Formula; Symmetry; Case; Theory; Remark; Result
hydroxylated hexagonal La2O3(0001) (10.0 OH/nm²); -; "O atom (in C6H17N2OZr; bonded to H and Zr, and to La of the surface; accepting an H bond from O) of the adsorbed product of the step O-Zr(NEtMe)3* + H2O → O-Zr(NEtMe)2(OH)* + HNEtMe (earlier: Zr(NEtMe)4 binds at O-H and loses NEtMe as HNEtMe), surface concentration Γ = 0.83 nm⁻²"; r2SCAN on r2SCAN+rVV10 geometries; "one of several forms of this termination; the surface is metastable, as it has a lower form; the product may have lower forms"; ground-state q_Bader(O) -1.33 e
HfZrO4; Pc; Sc on Hf's site next to Si on Hf's site, polar orthorhombic phase, Hf and Zr in alternate (001) planes, charge -1, atom: O with 2 Zr at 2.05 to 2.15 Å, 1 Sc at 2.06 Å and 1 Si at 2.66 Å, 2.1 Å from the defect; DFT-r2SCAN; -; "O Bader charge q (ground state) -1.29 e; shift in the QTAIM atomic charge of O from its value in the defect-free crystal 0.05 e"
baddeleyite-type HfO2; -; complex formed by Nb at the Hf position and Sn at the Hf position, charge state +1; DFT-r2SCAN; -; "q_Bader(O) for one atom 1.1 Å from the defect center -1.25 e; q_Bader(O) for one atom 1.5 Å from the defect center -1.28 e; q_Bader(O) for one atom 2.5 Å from the defect center -1.22 e; q_Bader(O) for one atom 2.6 Å from the defect center -1.33 e; average Bader charge of 2 O atoms 2.8 Å from the defect center -1.33 e; q_Bader(O) for one atom 3.0 Å from the defect center -1.24 e"
m-ZrO2; -; complex formed by Cl at the O position and Ga at the Zr position, defect charge 0, O site with CN = 3, host d(O–Zr) = 2.05–2.16 Å; DFT-r2SCAN; -; "q_Bader(O) for one atom 3.4 Å from the defect center -1.36 e; q_Bader(Zr) for one atom 3.5 Å from the defect center 2.60 e; q_Bader(O) for one atom 3.5 Å from the defect center -1.30 e; q_Bader(O) for one atom 3.7 Å from the defect center -1.36 e; q_Bader(O) for one atom 3.9 Å from the defect center -1.30 e; q_Bader(O) for one atom 4.0 Å from the defect center -1.31 e"